Computed values

With r2SCAN, we obtain for LuCu2Si (Cmcm) (+1% biaxial strain in the (100) plane) an a of 3.899 Å, a lattice parameter b of 9.887 Å, a cell length c of 6.494 Å, a ρ of 8.760 g/cc, an average nearest-neighbor distance ⟨d_NN⟩ of 2.536 Å and a min. Lu–1NN distance of 2.830 Å.

With r2SCAN, we obtain for Ge3Hf2Nb2 (R-3m) a formation energy from the elements of -0.39 eV per atom.

With r2SCAN, we obtain for silver (Fm-3m) (+0.75% biaxial strain in the (111) plane) (remark: doubtful: the k-mesh, or the interpolation on it, may be too coarse) an E_strained − E_unstrained of 0.801 meV/atom and a mean in-plane stress σ_∥ (positive = tensile) of 1.172 GPa.

Calculations on BaC2CoO6 (R-3m) (spins alternating (10-10) planes) with PBEsol yield a mean atomic volume of 12.0 Å^3/atom.